PbGaF7 (P3_121) by HSE06 hybrid DFT → calculated energy band gap 4.89 eV
CaSiF6 (R-3) by r2SCAN meta-GGA → crystallographic density D_x 2.80 g/cm^3, ΔE vs. competing phases -65 meV per atom, cohesive energy E_c 5.27 eV per atom [expt.: CaSiF6 (phase not stated): density 2.66 g/cm³ (291 K)]
Hf10C6As5 (P-6m2) by r2SCAN meta-GGA → ΔE vs. competing phases 71 meV per atom, electronic DOS g(E_F) 0.43 per eV per atom
BeAlAsTe (Pca2_1) by HSE06 hybrid DFT → calculated direct gap E_g^dir 2.55 eV, calculated E_g (with SOC) 2.32 eV, crystallographic density D_x 4.37 g/cm^3, ΔE vs. competing phases 23 meV per atom
La4O4Te (I4/mmm) by HSE06 hybrid DFT → calculated energy band gap 0.00 eV
Sr7CrTa4V4O24 (Cmm2) by HSE06 hybrid DFT → highest magnetic moment on any atom 3.01 μB, μ_0M_s 0.00 T, ferromagnetic stabilization energy relative to the lowest competing magnetic order -28 meV per magnetic atom
(001) Ta5HgBi2 surface (P4/mmm) by r2SCAN meta-GGA → surface energy γ 0.15 J m-2
(11-23) Sc4Hf3ZrFe16 surface (R3m) by r2SCAN meta-GGA → surface energy γ 2.45 J m-2
BiCdZnO2(PO4) (Pnma) by DFT (PBEsol) → crystallographic density D_x 6.51 g/cm^3, ΔE vs. competing phases 13 meV per atom
Ba7Cu4PdIr4O24 (Cmm2) by r2SCAN+U → bulk modulus K 108 GPa
BaFe2As2 (I4/mmm), (001) surface, slab: large by r2SCAN meta-GGA → r2SCAN-calculated hydrogen adsorption energy ΔE_H 0.34 eV, r2SCAN E_ad(CO) -0.54 eV, E_ads(H) − E_ads(CO) (r²SCAN) 0.88 eV
KCoO (I4/mmm) by r2SCAN meta-GGA → highest magnetic moment on any atom 1.76 μB, μ_0M_s 0.40 T, ferromagnetic stabilization energy relative to the lowest competing magnetic order 3 meV per magnetic atom
CsMg2Au4 (P4/mmm) by DFT (PBEsol) → bulk modulus K 39 GPa
YBiThTe2 (R3m) by r2SCAN+D4 → volume 36.9 Å³/atom
Ca10(O2)(PO4)6 (P-3) by HSE06 hybrid DFT → formation energy per atom -2.96 eV per atom
LaSF (P6_3/mmc) by r2SCAN meta-GGA → total magnetic moment per atom 0.00 μB/atom
(100) PaIrSi surface (F-43m) by r2SCAN meta-GGA (remark: may be polar) → surface energy γ 1.47 J m-2
Pr3IrTe2 (C2/m) by r2SCAN meta-GGA → volume 31.3 Å³/atom
Th7Co4Ge2Si7 (Pm), He_i by r2SCAN meta-GGA → E_bind (single He interstitial) -0.87 eV, partial atomic volume of a single added He atom 3.1 Å3, net spin moment change of the simulation cell after inserting one helium atom 0.03 μB
CuZn2AlTe4 (I-42m) by a fit to the RPA's screening (on r2SCAN's bands) → screening parameter 1.17 Å⁻¹
V3Te (Pm-3n) by r2SCAN meta-GGA → bulk modulus K 191 GPa
B6AsN4 (P-3) by r2SCAN meta-GGA → volume 10.2 Å³/atom
Bi3Ta4SbO16 (P2/c) by r2SCAN meta-GGA → elastic shear modulus 50 GPa, elastic modulus 130 GPa
(10-1) Cs2PbSe2 surface (P2_1/c) by r2SCAN+rVV10 → surface energy γ 0.25 J m-2